formula; space group; system; theory; remark; result; experimental value
GaSc₃O₆; Cmc2₁, No. 36; neutral vacancy on the gallium sublattice (VGa), supercell of 40 atoms; HSE06; -; "calculated largest energy gap near the Fermi level 3.336 eV; calculated E_gap (HOMO-LUMO) 1.913 eV; net magnetic moment of the simulation cell (spin only) 3 μ_B; maximum local spin moment 0.799 μ_B"; -
Rh₄VMg₃; P4/mmm, No. 123; neutral vacancy on the vanadium sublattice (v(V)), 32-atom simulation cell, with respect to the elemental phases; N12; doubtful: it includes the strain energy of another functional's geometry; E_f 2.27 eV; -
BiInAg; Immm, No. 71; -; HSE03; -; calculated band gap 0.00 eV; -
MnMgCs₂Cl₆; I4/mmm, No. 139; bromine substituting for chlorine (BrCl), substitution level 1/18; AM05; -; "net magnetic moment of the simulation cell (spin only) 15 μ_B; maximum local spin moment 4.605 μ_B"; -
InAlCu₂S₄; C2, No. 5; -; PET-OMAD-S (machine-learned potential); -; mean atomic volume 19.4 Å^3/atom; -
AlNaI₄; I4̄, No. 82; (100) surface, 10.7 Å thick film; LDA; -; CBM depth below vacuum 2.98 eV; -
GaZnNO; Pmc2₁, No. 26; neutral zinc-on-gallium antisite defect (ZnGa), supercell of 32 atoms; AM05; doubtful: the moment doesn't fit the electron count, so bands are partly filled on this k-mesh; "net magnetic moment of the simulation cell (spin only) 0.650 μ_B; maximum local spin moment 0.108 μ_B"; -
V₂Nb₂Ta₃N₇; P3m1, No. 156; tin substituting for niobium (Sn(Nb)) (site 1 of 2), 12.5% Sn-doped; r2SCAN; -; "a-axis length 2.899 Å; lattice parameter c 19.77 Å; mean dopant–neighbour distance over the 6 closest atoms 2.342 Å; relative variation of the volume per atom 0.675 %"; -
IrBaSbO₆; P312, No. 149; (112̄0) surface, 10.6 Å thick film; HISS; -; net spin moment 0.11 Bohr magnetons per atom; -
HgYb; Pm3̄m, No. 221; neutral interstitial mercury (Hgᵢ), 32-atom host supercell, Yb-rich regime; r2SCAN; doubtful; E_f 3.44 eV; -
Ba2AuCuAs2; P-6m2; -; PBEsol; -; softest optical mode frequency at q = 0 (negative if unstable) 60.12 cm-1; -
SrSnGeO5; C2/c; Si substituting for Sn, 1 in 4; PBEsol; -; substitution energy E_sub -2.46 eV; -
Sn₃Ir₄La₂Ge; P4̄m2, No. 115; -; r2SCAN; -; "a-axis length 4.455 Å; lattice parameter c 10.69 Å"; -
NiMgO₂; Pmmm, No. 47; iron substituting for nickel (FeNi), substitution level 1/8; revPBE0; doubtful; calculated largest energy gap near the Fermi level 3.740 eV; -
Pb5SSe4; I4/m; -; HSE06; -; "calculated smallest valence-to-conduction band gap at the same k-point 0.817 eV; directionally averaged hole effective mass (harmonic mean) 0.136 m0"; -
Sr2MgIr4Ge3; P-4m2; -; HSE06; -; DOS near EF (about ±0.4 eV) 0.297 states/eV per atom; -
Ta3NbMn2Ru6; I4mm; -; AM05; doubtful: it includes the strain energy of another functional's geometry; energy relative to the composition-weighted average of Ta₂MnRu₃ and Nb₂MnRu₃ in their P4/mmm forms -0.045 meV per atom; -
In₅PAs₂Sb₂; I4̄m2, No. 119; (100) surface, 4.4 Å thick film; HSE03; -; calculated smallest valence-to-conduction band gap at the same k-point 1.326 eV; -
Co3Ni2; R-3m; (10-11) surface, 4.2 Å film; LDA; -; "DOS near EF (about ±0.2 eV) 1.327 states/eV per atom; spin polarization near EF -74.99 %; maximum local spin moment 1.818 μ_B"; -
Ca3C3Cl2; Cmcm; -; HSE06; -; "calculated largest energy gap near the Fermi level 2.009 eV; calculated E_gap (HOMO-LUMO) 2.009 eV"; -
PbCaSr; Pnma, No. 62; gallium substituting for lead (GaPb), substitution level 1/8; PBEsol; doubtful: the moment doesn't fit the electron count, so bands are partly filled on this k-mesh; "net magnetic moment of the simulation cell (spin only) 0.778 μ_B; maximum local spin moment 0.175 μ_B"; -
V3B2; P4/mbm; -; r2SCAN; -; heat of formation -0.79 eV/atom; formation enthalpy -303.76 kJ/mol, or -0.62965 eV/atom (298 K)
Al₃Ti₅; Fmmm, No. 69; -; MACE-MPA-0 (machine-learned potential); -; "isotropic shear modulus μ (Hill approximation) 49.23 GPa; Hill-averaged Young's modulus 130.0 GPa; VRH Poisson's ratio 0.321; polycrystalline longitudinal sound velocity 6.823 km/s; transverse wave speed cT in a polycrystalline solid 3.507 km/s; Debye temperature from elastic constants 458.3 K"; -
CdHg2Zn2Te5; C2; (100) surface, 20.0 Å film; r2SCAN+D4; -; calculated smallest valence-to-conduction band gap at the same k-point 1.187 eV; -
wolframite-type TaScO₄; -; hafnium substituting for scandium (HfSc), substitution level 1/4; r2SCAN+rVV10; -; "net magnetic moment of the simulation cell (spin only) 0.955 μ_B; maximum local spin moment 0.112 μ_B"; -
Lu2O2Se; P63/mmc; (11-20) surface, 3.7 Å film; PBEsol; -; valence band maximum below the vacuum level 5.83 eV; -
Zr₄N₅; I4/m, No. 87; -; PBEsol; -; "single-crystal elastic constant C33 456.8 GPa; single-crystal elastic constant C44 124.7 GPa; VRH Poisson's ratio 0.243; polycrystalline longitudinal sound velocity 7.949 km/s; transverse wave speed cT in a polycrystalline solid 4.631 km/s; Debye temperature from elastic constants 654.5 K"; -
InAl₃La₄Se₈; Cm, No. 8; -; PET-OMat-S (machine-learned potential); -; compression modulus 55 GPa; -
PdPtZrMg; F4̄3m, No. 216; (110) surface, 13.7 Å thick film; PBEsol; doubtful; DOS near EF (about ±0.2 eV) 0.654 states/eV per atom; -
Cu4Ge2Te3Se3; P1; -; r2SCAN+D3(BJ); doubtful: it includes the strain energy of another functional's geometry; energy relative to the composition-weighted average of Cu₂GeSe₃ and Cu₂GeTe₃ in their Cmc21 forms 5.126 meV per atom; -
Ag4Al; I4/m; (110) surface, 9.0 Å film; r2SCAN+D4; doubtful; workfunction 4.00 eV; -
2H-NbS₂; -; carbon substituting for sulfur (CS), substitution level 1/16; r2SCAN+rVV10; -; DOS near EF (about ±0.4 eV) 0.485 states/eV per atom; -